crystal; space group; case; functional; result
monoclinic As2Se3; P21/c; Er on As's site, on the 4e site with 3 Se neighbours at a mean 2.42 Å; r2SCAN+rVV10; "Bader charge of the Er atom (defect charge +2) 1.88 e; Bader charge of the Er atom (defect charge 0) 1.86 e"
AlGa₃P₄; No. 215; Er_Al, alloy with ordered site occupancies; r²SCAN; Bader charge of the Er atom (defect charge 0) 1.74 e
sphalerite (ZnS); -; Er_Zn; r²SCAN; Bader charge of the Er atom (defect charge +1) 1.92 e